Computed values

compound; symmetry; functional; result
Al₂BaSi₂; #63; r²SCAN; "interband contribution to ε2 at 3 eV 23; interband contribution to ε2 at 5 eV 6.7"
Cd₇Sc; #63; r²SCAN; "interband contribution to ε2 at 0.5 eV 97; interband contribution to ε2 at 0.75 eV 60; interband contribution to ε2 at 1 eV 42; interband contribution to ε2 at 1.25 eV 39; interband contribution to ε2 at 1.5 eV 38; interband contribution to ε2 at 2 eV 26"
WMnCo; Imma; r²SCAN; "interband contribution to ε2 at 3 eV 25; interband contribution to ε2 at 5 eV 12"
Mo2Rh2Pt5; C2/m; r²SCAN; "interband contribution to ε2 at 0.5 eV 135; interband contribution to ε2 at 0.75 eV 94; interband contribution to ε2 at 1 eV 73; interband contribution to ε2 at 1.25 eV 62; interband contribution to ε2 at 1.5 eV 62; interband contribution to ε2 at 2 eV 48"
Mn₂Np; #227; r²SCAN; "interband contribution to ε2 at 3 eV 17; interband contribution to ε2 at 5 eV 8.3"
SnPd₃Ca; #63; r²SCAN; "interband contribution to ε2 at 0.5 eV 85; interband contribution to ε2 at 0.75 eV 45; interband contribution to ε2 at 1 eV 32; interband contribution to ε2 at 1.25 eV 30; interband contribution to ε2 at 1.5 eV 20; interband contribution to ε2 at 2 eV 14"
SnPaN; #129; r²SCAN; "interband contribution to ε2 at 3 eV 12; interband contribution to ε2 at 5 eV 9.5"
AuPt₂B; #160; r²SCAN; "interband contribution to ε2 at 3 eV 9.9; interband contribution to ε2 at 5 eV 8.6"
AlPtLa; #57; r²SCAN; "interband contribution to ε2 at 3 eV 10; interband contribution to ε2 at 5 eV 8.8"
Ca3ZnAl3; C2/m; r²SCAN; "interband contribution to ε2 at 0.5 eV 57; interband contribution to ε2 at 0.75 eV 30; interband contribution to ε2 at 1 eV 25; interband contribution to ε2 at 1.25 eV 30; interband contribution to ε2 at 1.5 eV 25; interband contribution to ε2 at 2 eV 15"
CoCu₆O₈; #225; r2SCAN+U; "interband contribution to ε2 at 0.5 eV 9.7; interband contribution to ε2 at 0.75 eV 8.6; interband contribution to ε2 at 1 eV 4.2; interband contribution to ε2 at 1.25 eV 3.8; interband contribution to ε2 at 1.5 eV 3.8; interband contribution to ε2 at 2 eV 1.8"
Zn₃Sr₃Ge₂; #63; r²SCAN; "interband contribution to ε2 at 3 eV 9.6; interband contribution to ε2 at 5 eV 5.1"
ScRhZn2; I4/mmm; r²SCAN; "interband contribution to ε2 at 0.5 eV 12; interband contribution to ε2 at 0.75 eV 4.8; interband contribution to ε2 at 1 eV 5.6; interband contribution to ε2 at 1.25 eV 10; interband contribution to ε2 at 1.5 eV 14; interband contribution to ε2 at 2 eV 17"
Cu₂Pd₃Y₃; #63; r²SCAN; "interband contribution to ε2 at 3 eV 12; interband contribution to ε2 at 5 eV 6.9"
RhCa₂Ge₂; #12; r²SCAN; "interband contribution to ε2 at 0.5 eV 25; interband contribution to ε2 at 0.75 eV 31; interband contribution to ε2 at 1 eV 17; interband contribution to ε2 at 1.25 eV 14; interband contribution to ε2 at 1.5 eV 15; interband contribution to ε2 at 2 eV 15"
Bi₂Pd₄Ca₃As₂; #164; r²SCAN; "interband contribution to ε2 at 3 eV 9.4; interband contribution to ε2 at 5 eV 7.5"